Computed values

HSE06 hybrid DFT predicts that AsCaCu (space group I4_1md, #109) has a near-Fermi-level density of states (DOS, window half-width ≈ 0.2 eV) of 0.101 states/eV per atom.
HSE06 hybrid DFT gives IrNi2 (space group I4/mmm, #139) a near-Fermi-level density of states (DOS, window half-width ≈ 0.2 eV) of 0.915 states/eV per atom and an average vF of 4.849 10⁵ m/s.
HSE06 hybrid DFT gives B2CCo2Tm (space group I4/mmm, #139) a near-Fermi-level density of states (DOS, window half-width ≈ 0.2 eV) of 0.231 states/eV per atom, a spin polarisation in the vicinity of the Fermi level of -38.96 % and a max. atomic spin moment ms of 1.914 μ_B.
r2SCAN meta-GGA gives the CaCu2Si (11-20) surface (space group R-3m, #166) (6.1 Å thick layer) a near-Fermi-level density of states (DOS, window half-width ≈ 0.2 eV) of 0.398 states/eV per atom.
DFT-LDA predicts that a (001) slab of CrHfP (t ≈ 8 Å, outermost Hf atoms replaced with Zr) has a near-Fermi-level density of states (DOS, window half-width ≈ 0.2 eV) of 0.849 states/eV per atom.
DFT (PBEsol) predicts that the C2FeSc2 (001) surface (space group C2/m, #12) (10.8 Å thick layer) has a near-Fermi-level density of states (DOS, window half-width ≈ 0.2 eV) of 0.800 states/eV per atom, a spin polarisation in the vicinity of the Fermi level of -2.66 % and a max. atomic spin moment ms of 0.565 μ_B.
HSE06 hybrid DFT gives the AgAlCu2 (100) surface (space group Pmmn, #59) (6.4 Å thick layer) (remark: doubtful) a near-Fermi-level density of states (DOS, window half-width ≈ 0.2 eV) of 0.347 states/eV per atom.
HSE06 hybrid DFT gives the (11-20) surface of Hf4C2AsTe (space group P-6m2) (8.6 Å film) a near-Fermi-level density of states (DOS, window half-width ≈ 0.2 eV) of 0.360 states/eV per atom.